DFT results

1T-titanium ditelluride; r2SCAN+rVV10; mean phonon frequency (Ti) 179 cm-1; mean phonon frequency (Te) 109 cm-1
BaMoO3 [C2221]; r2SCAN+U; mean phonon frequency (Ba) 87 cm-1; mean phonon frequency (Mo) 233 cm-1; mean phonon frequency (O) 387 cm-1
orthorhombic CaSrLi₄Si₂O₈ [#57]; r²SCAN; mean phonon frequency (Li) 455 cm-1; mean phonon frequency (Sr) 130 cm-1; mean phonon frequency (Ca) 225 cm-1; mean phonon frequency (Si) 585 cm-1; mean phonon frequency (O) 468 cm-1
tetragonal PtFeZr₂Sb₂ [#122]; r²SCAN; mean phonon frequency (Zr) 182 cm-1; mean phonon frequency (Fe) 223 cm-1; mean phonon frequency (Pt) 120 cm-1; mean phonon frequency (Sb) 152 cm-1
Hg4OF6 [P63mc]; r²SCAN; mean phonon frequency (Hg) 86 cm-1; mean phonon frequency (O) 445 cm-1; mean phonon frequency (F) 214 cm-1
Ba3Sr9Al4O16F4 [P422]; r²SCAN; mean phonon frequency (Ba) 105 cm-1; mean phonon frequency (Sr) 148 cm-1; mean phonon frequency (Al) 482 cm-1; mean phonon frequency (O) 378 cm-1; mean phonon frequency (F) 253 cm-1
cubic WTa [#227]; r²SCAN; mean phonon frequency (Ta) 152 cm-1; mean phonon frequency (W) 147 cm-1
monoclinic YCa₂SbO₆ [#7]; r²SCAN; mean phonon frequency (Ca) 233 cm-1; mean phonon frequency (Y) 176 cm-1; mean phonon frequency (Sb) 244 cm-1; mean phonon frequency (O) 417 cm-1
rhombohedral Pd₃Sr₂O₈ [#166]; r²SCAN; mean phonon frequency (Sr) 156 cm-1; mean phonon frequency (Pd) 259 cm-1; mean phonon frequency (O) 453 cm-1
rhombohedral Cs₂TiI₆O₁₈ [#148]; r²SCAN; mean phonon frequency (Cs) 69 cm-1; mean phonon frequency (Ti) 304 cm-1; mean phonon frequency (I) 190 cm-1; mean phonon frequency (O) 397 cm-1
cubic Tl₃LiF₆ [#225]; r²SCAN; mean phonon frequency (Li) 278 cm-1; mean phonon frequency (Tl) 68 cm-1; mean phonon frequency (F) 210 cm-1
BaCaGe [P4/nmm]; r²SCAN; mean phonon frequency (Ba) 65 cm-1; mean phonon frequency (Ca) 168 cm-1; mean phonon frequency (Ge) 113 cm-1
monoclinic V₄BaO₉ [#13]; r2SCAN+U; mean phonon frequency (Ba) 76 cm-1; mean phonon frequency (V) 325 cm-1; mean phonon frequency (O) 445 cm-1
orthorhombic CdYCsTe₃ [#63]; r2SCAN+rVV10; mean phonon frequency (Cs) 53 cm-1; mean phonon frequency (Y) 121 cm-1; mean phonon frequency (Cd) 100 cm-1; mean phonon frequency (Te) 96 cm-1
Hf5GaSb3 [P63/mcm]; r²SCAN; mean phonon frequency (Hf) 115 cm-1; mean phonon frequency (Ga) 195 cm-1; mean phonon frequency (Sb) 143 cm-1
trigonal copper gallium selenide [#156]; r²SCAN; mean phonon frequency (Cu) 124 cm-1; mean phonon frequency (Ga) 158 cm-1; mean phonon frequency (Se) 153 cm-1